Computed values

Formula, Space group, System, Theory, Remark, Result
Ti2V4C5, R-3m, -, r2SCAN, -, ΔEf -0.7 eV/atom
Zr2Nb, P-3m1, (20-21)-oriented surface, r2SCAN, perhaps lowered by a distortion, surface energy σ 1.7 J/m^2
Ba2Sn, Pnma, -, r2SCAN+rVV10, -, volume 43 Å^3/atom
TaON, Pbca, wavelength: 193, HSE06, -, HSE06 refractive index at 193 nm 2.23; HSE06 birefringence at 193 nm 0.301